DFT results

With r²SCAN+rVV10, we obtain for Sb$_2$Se (space group P$\bar{3}$m1) an incompressibility of 36 GPa.

With r²SCAN, we obtain for Sc$_4$TaV$_3$Ir$_8$Sb$_8$ (space group P$\bar{4}$) an incompressibility of 162 GPa.

Calculations on ZrNiAl$_2$ (space group Cmcm) with r²SCAN+rVV10 yield an incompressibility of 141 GPa.

With r²SCAN, we obtain for Ta$_2$Ir$_2$InSb (space group I$\bar{4}$2d) an incompressibility of 195 GPa.

With r²SCAN+rVV10, we obtain for Zr$_4$TeS$_{11}$ (space group Pm) an incompressibility of 40 GPa.

Calculations on BeAlSiO$_3$N (space group P2$_1$/m) with PBEsol yield an incompressibility of 181 GPa.

With r²SCAN+U, we obtain for Sr$_4$V$_4$O$_{11}$ (space group Pm) an incompressibility of 143 GPa.

Calculations on Li$_2$HgSiSe$_4$ (space group I$\bar{4}$2m) with r²SCAN+rVV10 yield an incompressibility of 40 GPa.

Calculations on Na$_3$BaTa$_4$O$_{12}$ (space group Im$\bar{3}$) with r²SCAN yield an incompressibility of 142 GPa.

With r²SCAN, we obtain for In2HfO5 (space group Pnma) an incompressibility of 161 GPa.

Calculations on Y$_2$TcRuBeB$_3$ (space group Pc) with r²SCAN yield an incompressibility of 175 GPa.

With r²SCAN+rVV10, we obtain for Sb$_2$O$_3$Cl$_3$ (space group R32) an incompressibility of 45 GPa.

With r²SCAN, we obtain for LiNi$_4$O$_5$ (space group C2/m) an incompressibility of 188 GPa.

Calculations on Ta$_5$AlGe$_2$ (space group I4/mcm) with r²SCAN yield an incompressibility of 207 GPa.

Calculations on Ba$_2$GeP$_2$N$_6$ (space group C222$_1$) with r²SCAN+rVV10 yield an incompressibility of 124 GPa.

Calculations on Zn$_4$In$_{15}$GaO$_4$N$_{16}$ (space group P1) with r²SCAN+rVV10 yield an incompressibility of 142 GPa.